{"compound": "orthorhombic Y3Mg4Cu4", "space_group": "Immm", "method": "r²SCAN", "4d-projected electron count per Y site in the occupied bands": 2.4, "DOS-weighted average of E − EF over occupied Y 4d states [eV]": -1.76, "3d-projected electron count per Cu site in the occupied bands": 9.8, "DOS-weighted average of E − EF over occupied Cu 3d states [eV]": -3.21}
{"compound": "monoclinic C5H11GdO8", "space_group": "P21/m", "method": "r2SCAN+rVV10", "2p-projected electron count per C site in the occupied bands": 2.3, "C 2p-band center vs. VBM (occupied states) [eV]": -4.25, "2p-projected electron count per O site in the occupied bands": 4.8, "O 2p-band center vs. VBM (occupied states) [eV]": -2.71}
{"compound": "monoclinic SrBiFeO4", "space_group": "P21/m", "method": "r2SCAN+U", "2p-projected electron count per O site in the occupied bands": 5.1, "O 2p-band center vs. VBM (occupied states) [eV]": -2.12}
{"compound": "orthorhombic CeGdS3", "space_group": "Pnma", "method": "r²SCAN", "3p-projected electron count per S site in the occupied bands": 4.6, "S 3p-band center vs. VBM (occupied states) [eV]": -3.06}